Task: estimate the r²SCAN+rVV10 result for Mo4Ru6CoNi (Cm) (uniaxially strained by +0.75% along [001]).
Answer: D(E) averaged from about 0.4 eV below to about 0.4 eV above EF 0.991 states/eV per atom

Task: estimate the r²SCAN+D3(BJ) result for C11H24Cl6Ga2Te2 (P-1).
Answer: computed band gap Eg 4.28 eV

Q: What does SevenNet-0 (machine-learned potential) give for Sc3NbCo4 (P4/mmm)?
A: The formation energy from the elements is -0.37 eV per atom.

Task: estimate the DFT (r2SCAN) result for TaW7 (C2/m) (uniaxially strained by +1.6% along [100]).
Answer: D(E) averaged from about 0.2 eV below to about 0.2 eV above EF 0.354 states/eV per atom, elastic strain energy 4.463 meV atom⁻¹ and σ_uniaxial (tensile > 0) 5.458 GPa

Task: estimate the DFT (LDA) result for B4NP2As (Pmm2) (under 1 GPa pressure).
Answer: cell volume per atom 13.6 Å³ per atom

Q: What does N12-SX give for BI3 (P63/m) (at 4 GPa)?
A: The computed band gap Eg is 3.08 eV.

Q: What does DFT (r2SCAN) give for MgCu2SiSe4 (Pmn21) ((010)-plane biaxial strain: +4.5%, cell clamped out of plane)?
A: The mean nearest-neighbour distance is 2.411 angstrom, the minimum first-shell distance around Si is 2.322 angstrom and the distance from silicon to the furthest atom in its first coordination sphere is 2.357 angstrom.

Q: What does r²SCAN+D3(BJ) give for ordered Hf0.25Zr0.5Ti0.25Te2 (P2/m) (under 2 GPa pressure)?
A: The unit-cell parameter a is 6.704 angstrom, the b is 3.875 angstrom, the c-axis length is 12.96 angstrom, the calculated density is 7.054 g/cm3, the mean nearest-neighbour distance is 2.830 angstrom and the minimum first-shell distance around Hf is 2.841 angstrom.

Task: estimate the DFT-PBEsol result for NpSb (P4/mmm).
Answer: C12 79.23 GPa, C13 57.32 GPa, C33 124.8 GPa, C44 29.65 GPa, maximum local spin moment 4.101 μB and Poisson's ratio from the Hill-averaged bulk and shear moduli 0.313
Experiment gives NpSb (NaCl type, Fm-3m) an ordered moment of 2.5 μB (for Np).

Q: What does hybrid DFT (HSE06) give for NaLi2AcP2 (P-3m1)?
A: The formation energy from the elements is -1.02 eV per atom.

Q: What does BEEF-vdW give for AcMnTeO6 (P-31m) (remark: not the ground state)?
A: The maximum local spin moment is 2.870 μB and the configurational energy (P312 ordering taken as zero) is 116.4 meV atom⁻¹.

Task: estimate the rVV10 result for CO2-III (Cmce) (under 2 GPa pressure).
Answer: directional harmonic mean hole mass ⟨1/mh*⟩⁻¹ 2.341 m₀

Q: What does GW (G₀W₀@PBE) give for RbF (Fm-3m) (lattice parameters set to CsF values)?
A: The computed band gap Eg is 8.37 eV.
Experiment gives unstrained RbF (rock salt, Fm-3m) a band gap of 10.3 eV (mostly low-temperature values).

Task: estimate the optB88-vdW result for Y5Cu4Ga (P4/mmm) (+2.4% uniaxial strain along [001]).
Answer: D(E) averaged from about 0.2 eV below to about 0.2 eV above EF 0.662 states/eV per atom

Task: estimate the DFT (r2SCAN) result for Hf6PdSn (P3).
Answer: D(E) averaged from about 0.4 eV below to about 0.4 eV above EF 0.838 states/eV per atom

Q: What does DFT-PBEsol give for MnFeGe2 (P4/mmm) ((100)-plane biaxial strain: -2.25%, cell clamped out of plane)?
A: The mean nearest-neighbour distance is 2.456 angstrom, the minimum first-shell distance around Mn is 2.458 angstrom and the distance from manganese to the furthest atom in its first coordination sphere is 2.458 angstrom.